Crystal & Symmetry & System & Theory & Result \\
\hline
wurtzite aluminum nitride & P63mc, No. 186 & complex of calcium on the aluminum site and zinc on the aluminum site, Q = 0, S = 1, ~C1 & DD-PBE0 on HSE06 geometries & net spin on all the Al atoms 0.00 electrons; net spin on all the Ca atoms 0.09 electrons; net spin on all the N atoms 1.89 electrons; net spin on all the Zn atoms 0.02 electrons \\
alpha-Al2O3 & R-3c & Pt on Al's site, charge -1, spin 1, about C3 symmetry & DD-PBE0 on HSE06 geometries & net spin on all the Al atoms 0.00 electrons; net spin on all the O atoms 0.61 electrons; net spin on all the Pt atoms 1.39 electrons \\